Computed values

PBEsol gives Al$_4$PtCo$_3$ [R3] a mixing enthalpy with respect to P213 PtAl and P213 CoAl of 14.21 meV atom⁻¹, a ν$_{VRH}$ of 0.303, a polycrystalline longitudinal sound velocity of 5.950 km s⁻¹, a shear sound speed (polycrystalline) of 3.162 km s⁻¹ and a Debye temperature derived from elastic moduli of 453.3 K.